DFT results

Task: estimate the rev-vdW-DF2 result for the reaction Ir(Me-amd)(CO)2* → Ir(Me-amd)(CO)* + CO* on Ir(111) precovered with 15.5 Zn per nm² (1.61 nm² cell, Me-amd: N,N'-dimethylacetamidinate).
Answer: r(Ir···C) of the scissile bond in the transition structure 2.85 Å, absolute value of the transition-state imaginary frequency, frozen slab 59 1/cm, q_ads(TS), net Bader charge -0.70 e and ZPE difference between transition state and initial state -0.06 eV